Cs2VPbBr6 in Fm-3m | revPBE | reciprocal of the direction-averaged inverse hole effective mass 4.870 m_0 | maximum spin magnetic moment on a single atom 2.908 μ_B
NaZnHBr<sub>2</sub> in Pmmm | r²SCAN+D3(BJ) | reciprocal of the direction-averaged inverse hole effective mass 0.828 m_0
Al<sub>2</sub>Ga<sub>4</sub>P<sub>3</sub>As<sub>3</sub> in P1 | PBEsol | reciprocal of the direction-averaged inverse hole effective mass 0.192 m_0
AgLiClBr in P3m1 | PBE | reciprocal of the direction-averaged inverse hole effective mass 1.272 m_0
CdHgMg2Se4 in Pmm2 | r2SCAN (remark: doubtful) | reciprocal of the direction-averaged inverse hole effective mass 0.348 m_0
Pb<sub>2</sub>HfTiO<sub>6</sub> in P4/mmm | PBE | reciprocal of the direction-averaged inverse hole effective mass 0.465 m_0
CuPt-type InGaP<sub>2</sub>, uniaxial strain ∥ [0001]: +1.5% | revPBE+D3(BJ) | reciprocal of the direction-averaged inverse hole effective mass 0.188 m_0 | strain energy per atom 2.053 meV atom⁻¹ | σ (uniaxial, tension positive) 1.920 GPa
Sr<sub>3</sub>ScNbO<sub>7</sub> in I4mm | PBEsol | reciprocal of the direction-averaged inverse hole effective mass 1.520 m_0
InGa2AlO6 in R3 | PBEsol | reciprocal of the direction-averaged inverse hole effective mass 1.613 m_0
SrAl<sub>2</sub>ZrO<sub>6</sub> in Imm2 | PBE+U (remark: doubtful) | reciprocal of the direction-averaged inverse hole effective mass 1.287 m_0
MgHgTe<sub>2</sub> in P3m1 | WC | reciprocal of the direction-averaged inverse hole effective mass 0.154 m_0 | G<sub>Hill</sub> 11.12 GPa | E<sub>Hill</sub> 30.41 GPa | elastic constant C<sub>11</sub> 55.26 GPa | elastic constant C<sub>12</sub> 32.60 GPa
SiGe in R3m, biaxial ε<sub>∥</sub> = +1%, (11-20) plane | PBEsol | reciprocal of the direction-averaged inverse hole effective mass 0.117 m_0 | strain energy per atom 2.415 meV atom⁻¹ | mean in-plane normal stress in the tension-positive convention 1.793 GPa